hexagonal tantalum(III) nitride (TaN) (P-6m2), random distribution of Si on the Ta sublattice, 12% of Ta sites, equivalent to 5.9 per 100 total lattice sites / PBEsol / r.m.s. atomic displacement √⟨u²⟩ relative to the lattice sites: 0.20 Å / largest principal strain against the perfect crystal at equal volume (in any cell, uncertain by up to 2 points): 0.9 %